Computed values

According to harmonic transition-state theory on r2SCAN+rVV10//rev-vdW-DF2, the step in which adsorbed CH3C(O)CHC(CH2)O and adsorbed O react to give adsorbed CH2C(O)CHC(CH2)O and adsorbed OH on Ru(10-15) (remark: the same calculation in rev-vdW-DF2 missed its lab check on barriers) has a log10 k_fwd (s⁻¹ per site, unit coverages) at 200 °C of -1.3, a log10 k_fwd (s⁻¹ per site, unit coverages) at 300 °C of 1.0, a log10 k_fwd (s⁻¹ per site, unit coverages) at 400 °C of 2.6 and a log10 of the backward rate constant in site⁻¹ s⁻¹ at 300 °C and unit coverages of -1.4.
At the r2SCAN+rVV10 level, initially unpassivated nickel (100) surface with hydrogen adsorbed to an areal density of 12.5 atoms/nm² (0.96 nm² cell) shows a mean Bader charge per added hydrogen atom bonded to 4 Ni of -0.26 e and an average H-Ni distance for added H with 4 bonded Ni neighbors of 1.814 Å.
According to transition-state theory on r2SCAN+rVV10 (no better than guessing on published processes), the initial uptake of pentakis(dimethylamido)tantalum after the inhibitor acetylacetone (enol) (100 Pa; a layer with a one-molecule gap in each cell wherever it stays) on bare W(110) versus methylated amorphous SiO2 (a model of SiOCH), with 2.8 Si-CH3 and 1.4 OH per nm² (precursor at 10 Pa) (remark: this method missed its lab check on sticking probabilities; first steps on ideal surfaces, not a film's selectivity; one patch of a glass that a learned potential made; the slab may have a lower form; this approach missed its lab check on selectivity; uptake on W(110) is rough) has a log10 of the uptake selectivity for W(110) over SiOCH (ratio of rates) at 150 °C of -13.5 and a log10 of the uptake selectivity for W(110) over SiOCH (ratio of rates) at 250 °C of -13.2.
At the PBEsol ΔSCF on r2SCAN+rVV10 geometries level, a C atom (in C6H15O3Si; bonded to 2 H, O and C; C-O 1.44 Å, C-C 1.52 Å) of the adsorbed product of the step O-H* + Si(OEt)4 → O-Si(OEt)3* + EtOH on amorphous InGaZnO4 with 6.9 OH groups/nm² (coverage 0.86 per nm²) (remark: its lab check passed, but had no case like this; one small patch, and a learned potential made the glass; the surface is metastable, as it has a lower form; the product may have lower forms) shows a C 1s core-electron binding energy (CEBE) from the adsorbate-free substrate's vacuum level on a scale anchored to one measured line of 290.99 eV.
According to optB88-vdW//rev-vdW-DF2, H2 adsorbed on Sc/Si-terminated ScSi(010) (axes c < a < b) (remark: the same calculation in rev-vdW-DF2 missed its lab check) has a surface binding energy of the adsorbate, E_b (negative if bound) of -0.22 eV.
According to hybrid DFT (HSE06), the polar Pca2₁ phase of Hf0.5Zr0.5O2 with 3.12 cat.% Be and compensating vacancies on 1.56% of O sites (stress-free, one quasi-random Zr16Hf15BeO63 cell) (remark: not checked against measurements) has a polycrystalline bulk modulus in the Hill approximation of 203 GPa and a shear modulus G (VRH) of 104 GPa.
According to hybrid DFT (HSE06), Cu_In in AlIn3As4 [P-43m] (an ordered alloy) has a r_min(Cu–As), charge state q = 0 of 2.39 Å, a Cu displacement from the ideal lattice site, charge state 0 of 0.05 Å, a r_min(Cu–As), charge state q = -1 of 2.42 Å, a Cu displacement from the ideal lattice site, charge state -1 of 0.01 Å, a r_min(Cu–As), charge state q = -2 of 2.40 Å and a Cu displacement from the ideal lattice site, charge state -2 of 0.01 Å.
According to DFT (PBEsol), wurtzite Ga0.75Sc0.25N with Y on 8.33% of the cation sites (stress-free, one quasi-random Ga32Sc12Y4N48 cell, single domain) (remark: not checked against measurements) has an elastic constant C11 of 258 GPa, an elastic constant C12 of 136 GPa, an elastic constant C13 of 116 GPa, an elastic constant C33 of 211 GPa and an elastic constant C44 of 70 GPa.
According to transition-state theory on r2SCAN+rVV10, the reaction [S]* + Mo(NMe2)4 → NMe2* + [S]Mo(NMe2)3* (Mo(NMe2)4 = tetrakis(dimethylamido)molybdenum) at a full inhibitor layer of butanethiol (bound by BuSH → C4H9* + S* + ½ H2; 2.7 per nm²) on clean (110) surface of tungsten (1.48 nm² cell, gas at 10 Pa) (remark: not checked against measurements; from a constrained structure, not a true saddle; the top may be a constrained point on the way into the layer; with estimated vibrations) has an E_a(from adsorbed state, 250 °C) in the Arrhenius rate law of 0.98 eV, a log10(A / s⁻¹) for the reaction from the adsorbed state at 250 °C of 12.1, a log10 of the surface reaction rate constant relative to the adsorbed state, k in s⁻¹, T = 250 °C of 2.6, a log10 of the rate constant of the reverse reaction in s⁻¹ at 250 °C of 7.5 and a log10(forward TOF / s⁻¹) at 250 °C, without the back reaction of -3.6.
According to PBE0-D3(BJ)/SMD//B3LYP-D4 with no outer waters, the aqueous conversion of [Zn(C2H3O2)(H2O)5]⁺ (octahedral, singlet, ligand bound by 1 carboxyl O) to [Zn(C2H3O2)(H2O)4]⁺ (octahedral, singlet, ligand bound by 2 carboxyl O) (balanced by liquid water; ligand, in any protonation state: acetate) (remark: not checked against measurements) has a standard Gibbs energy change (ΔG°, 25 °C) of 4.3 kJ/mol.
At the rev-vdW-DF2//r2SCAN+rVV10 level, the reaction OH* + aniline → NHPh* + H2O (surface group's replacement) on hydroxylated α-cristobalite SiO2(101) with 4.9 single silanols per nm² (1.63 nm² cell) (remark: not checked against measurements) shows an E_ads before reaction (negative = bound) of -0.75 eV, a reaction energy from separated reactants to separated products of 0.24 eV, an E(separated products, best site found) − E(separated reactants) of 0.16 eV, a ΔE_rxn from the separated reactants to the adsorbed products, prior to desorption of -0.01 eV and a desorption energy E_des (gaseous product) of 0.26 eV.
According to r2SCAN+rVV10, the SnCl4/α-Al2O3(0001) adsorption system, bare surface (coverage 0.73 per nm², intact) (remark: partly dissociated, with a bond stretched by over 18%; at best metastable, as a reacted form is lower in r2SCAN+rVV10) has a min. d(Cl–Al), adsorbate Cl to surface Al of 2.20 Å, a min. d(Sn–O), adsorbate Sn to surface O of 2.12 Å and a largest change in d(Sn–Cl) from the free to the adsorbed molecule of 0.549 Å.